DFT results

the Bi2O2S(100) surface in Pnnm (3.8 Å thin film) was studied in SOGGA, where its calculated smallest direct gap equals 1.730 eV.
Within DFT-PBEsol, the (100) surface of KHSe3 in P-1 (6.3 Å film) is found to have a calculated smallest direct gap of 1.060 eV.
Within DFT-PBEsol, the ZrGeO4(010) surface in P21/c (7.0 Å thin film) is found to have a calculated smallest direct gap of 2.783 eV.
Within DFT (LDA), a (010) film of Ga3Al2NP4 (about 8 Å thick (on the ordered crystal's own axes), with Sb for the outermost P) is found to have a calculated smallest direct gap of 1.102 eV.
A sheet of Zr3S3Se2Te in Cm (1 layer) was studied in HSEsol, where its calculated smallest direct gap equals 0.736 eV.
A sheet of Pt4S3Se5 in Pm (2 layers) was studied in HSE06+D3, where its calculated smallest direct gap equals 1.535 eV.
Within hybrid DFT (HSE06), the Al4P2AsSb(11-20) surface in P3m1 (10.0 Å thin film) is found to have a calculated smallest direct gap of 1.821 eV.
the Cs5HBr4(100) surface in I4/mmm (10.1 Å thin film) was studied in DFT-PBEsol, where its calculated smallest direct gap equals 2.636 eV.
Within HISS+SOC, the (001) surface of RbTlAu2I4 in I222 (13.0 Å film) is found to have a calculated smallest direct gap of 3.459 eV.
Within HISS, the Li2S(010) surface in Pnma (5.6 Å thin film) is found to have a calculated smallest direct gap of 4.418 eV.
the In2AlNP2(010) surface in Imm2 (7.9 Å thin film) was studied in HISS, where its calculated smallest direct gap equals 1.174 eV.
Within r2SCAN+D3(BJ), a two-dimensional (2D) nanosheet of W2Mo3Se10 in Cm (2 monolayers) is found to have a calculated smallest direct gap of 1.534 eV. In experiments on bulk Mo0.6W0.4Se2 (alloy, P63/mmc), the smallest direct gap is 1.55 eV (single crystal, 300 K, A exciton transition energy, exciton binding not added, piezoreflectance).